DFT results

columbite-type MgNb$_{2}$O$_{6}$, N$_\text{O}$ defect, site 8d at 0.24 0.38 0.42; r²SCAN with HSE06 band edges (remark: further charges may be stable); PL band width W(300 K) for electron capture by the 0 state: 0.68 eV
Sc$_{2}$(SeO$_{3}$)$_{3}$ in P6$_{3}$/m, No. 176, F$_\text{O}$ defect, site 12i at 0.17 0.75 0.58; r²SCAN with HSE06 band edges; PL band width W(300 K) for electron capture by the +1 state: 0.85 eV